DFT results

Crystal  Symmetry  Theory  Main component Vzz of the EFG tensor at Ga [×10²¹ V/m²]  EFG asymmetry (Ga)  Magnitude of CQ(Ga) [MHz]  Maximum gallium nuclear quadrupole resonance (NQR) frequency [MHz]
rhombohedral GaCo₈Zr₃  R3m  r²SCAN  -0.74  0.00  3.07  1.53